First-principles data

diffusion of the Cu vacancy along the Σ5 (310)[001] symmetric tilt grain boundary in θ-CuAl2
functional: DFT-r2SCAN
remark: not checked against measurements
segregation energy from the same defect in bulk CuAl2 (negative if bound): -0.25 eV

diffusion of the interstitial H along the coincidence interface of Al-terminated θ-CuAl2(001) with TiN(001), matched at 1:4 surface cells, rotated by 0°, TiN strained by 0.3% and 0.3%
functional: DFT-r2SCAN
remark: this method missed its lab check; an idealized interface
segregation energy from the same defect in bulk CuAl2 (negative if bound): -0.47 eV